First-principles data

Compound & Symmetry & System & Functional & Remark & Result & experiment \\
\hline
cubic Ge1 Sn1(110) & F$\bar{4}$3m & slab thickness 4.3 Å, H-passivated & PET-OMat-S (machine-learned potential) & - & γ (relative to bulk and molecular H$_2$) 0.322 J/m^2 & - \\
tetragonal Mo1 Si4 W1 & P4/mmm & $\mathrm{Mn_{W}}$, substitution level 1/4 & DFT (PBE) & - & length of lattice vector a 3.208 Å; c-axis length 7.830 Å; average nearest-neighbor distance at the 10-coordinate dopant site 2.584 Å; change in average atomic volume -1.520 % & - \\
cubic Au1 Cd1 Mg2(110) & Fm$\bar{3}$m & 7.1 Å thick film & WC & - & mean density of states in a window of roughly ±0.2 eV centred on E$_F$ 0.378 states/eV per atom & - \\
monoclinic hafnium germanate (HfGeO$_4$) & C2/c & neutral $\mathrm{V_{Ge}}$, 24-site supercell & DFT (PBEsol) & doubtful: it relaxed to a cell whose proportions differ from the given one's by over 8% & computed largest gap near E$_F$ 3.564 eV; computed E$_{LUMO}$ − E$_{HOMO}$ 0.228 eV & - \\
α-zirconium(11$\bar{2}$0) & P6$_3$/mmc & 6.5 Å thick film & DFT (PBE) & doubtful & mean density of states in a window of roughly ±0.2 eV centred on E$_F$ 1.271 states/eV per atom & - \\
monoclinic C5 Ge5 Si2 & Pm & - & PBE+D3(BJ) & - & average volume per atom 13.3 Å3/atom & - \\
P & - & Sb substituting for P in a sheet, 5.56% Sb & HSE06@PBE & doubtful & conduction band minimum below the vacuum level 4.18 eV & - \\
hexagonal indium nitride(11$\bar{2}$0) & - & 7.1 Å thick film & PBE+D3(BJ) & doubtful: it includes the strain energy of another functional's geometry & surface energy per unit area 1.56 J/m^2 & - \\
trigonal Ge1 Si1 Sn2 & P3m1 & $\mathrm{Bi_{Sn}}$ (next to 4 Ge), substitution level 1/16 & PBE+D3 & doubtful: it includes the strain energy of another functional's geometry & substitution energy 0.61 eV & - \\
rhombohedral Mg1 O2 Zn1(11$\bar{2}$0) & R$\bar{3}$m & 7.6 Å thick film & PBE+D3(BJ) & - & ionization potential (IP) 4.71 eV & - \\
monoclinic C2 K1 La1 O6(010) & Cm & 10.4 Å thick film & DFT (PBEsol) & - & surface energy per unit area 0.33 J/m^2 & - \\
monoclinic Al1 Ga1 In1 P3(010) & Cm & 7.9 Å thick film & DFT-LDA & - & ionization potential (IP) 5.65 eV & - \\
InAlSe2 & Cm & neutral Se vacancy (site 1 of 6), 36-atom cell & PBE+D3 & - & computed largest gap near E$_F$ 0.836 eV; computed E$_{LUMO}$ − E$_{HOMO}$ 0.000 eV & - \\
monoclinic Bi1 Sb3 Se3 Te3 & Cm & neutral $\mathrm{Sb_{Se}}$ (next to 3 Sb), 30 atoms per supercell, pure elements as reference & PBE+D3(BJ) & - & energy of formation 0.93 eV & - \\
orthorhombic Si8 Ti3 Zr1 & Amm2 & $\mathrm{Ge_{Si}}$ (next to 2 Si and 4 Ti), 4.17% Ge-doped & DFT (r2SCAN) & - & mean density of states in a window of roughly ±0.4 eV centred on E$_F$ 0.268 states/eV per atom & - \\
NaH3SO5 & Cc & - & DFT (r2SCAN) & - & heat of formation -1.45 eV per atom & formation enthalpy = -1421.7 kJ/mol (298.15 K) \\